DFT results

formula & symmetry & theory & average volume per atom [Å^3/atom] \\
\hline
Cs$_2$LiCuTeSe & P4/nmm, no. 129 & r2SCAN+rVV10 & 29.6 \\
TiFeCuSb & F-43m & DFT-r2SCAN & 14.6 \\
TiMo$_2$Al & Fm$\bar{3}$m, no. 225 & DFT-r2SCAN & 15.4 \\
RuIrGa$_2$ & P4/mmm, no. 123 & DFT-r2SCAN & 13.6 \\
ZrCo$_4$Si$_2$ & P4$_2$/mnm, no. 136 & DFT-r2SCAN & 12.6 \\
Sc$_2$IF$_5$ & P4/mmm, no. 123 & DFT-r2SCAN & 19.9 \\
Sr3Nd4O9 & C2/m & r2SCANh & 16.6 \\
NaYCrTcO$_6$ & P2$_1$, no. 4 & DFT-HSE06 & 10.9 \\
Tm4RuPt11 & P4/m & DFT-r2SCAN & 16.6 \\
Cu$_{12}$Zn$_6$ZrGe$_5$Se$_{24}$ & C2, no. 5 & DFT-HSE06 & 22.3 \\
BiSb$_3$Te$_6$ & R$\bar{3}$m, no. 166 & r2SCAN+D4 & 33.7 \\
Y4Sc3S8 & I4/mmm & DFT-r2SCAN & 21.1 \\